Computed values

With r2SCAN+rVV10 on r2SCAN geometries, we obtain for an Co atom inserted into amorphous Ge2As3Se5 (charge -1, Fermi level at mid-gap, mean over cells' lowest sites) (remark: not checked against measurements; a learned potential made the glass; the guest binds to a flaw of the glass in some cells) a formation energy in the Co-rich limit (bulk Co reference) of 0.28 eV and a solution energy (atomic Co reference) of -4.61 eV.
Calculations on an ordered monolayer of the amine C8H19N (R-NH2 → RNH2*, R = octyl) on bare θ-TaN(0001), ending in Ta (4.48 molecules per nm², 1 per cell) with r2SCAN+rVV10 on rev-vdW-DF2 geometries (remark: not checked against measurements) yield a substrate work function before coating of 5.25 eV.